First-principles data

At the rev-vdW-DF2 level, trisilylamine adsorbed on bare θ-TaN(0001), ending in Ta (coverage 1.12 per nm², reacted: split into Si3NH7 (on Ta) and 2 × H (on Ta), 2 Si-H bonds opened) (remark: the same calculation in r2SCAN+rVV10 missed its lab check; the surface is metastable, as it has a lower form; other products may be lower) shows a ΔE<sub>ads</sub>, reactive, from the gas phase (exothermic < 0) of -8.86 eV.
At the rev-vdW-DF2//r²SCAN+rVV10 level, Si<sub>0.5</sub>Ge<sub>0.5</sub>(100) with OH on each dimer's Si and H on its Ge, on alternate sides of the row, with adsorbed O<sub>2</sub> (coverage 0.82 per nm², reacted: 2 of its O on 1 Si, inserted into a surface bond, and in the surface 1 Si-Si bond opened) (remark: not checked against measurements; one random arrangement of the alloy; other products may be lower) shows a ΔE<sub>ads</sub>, reactive, from the gas phase (exothermic < 0) of -2.45 eV.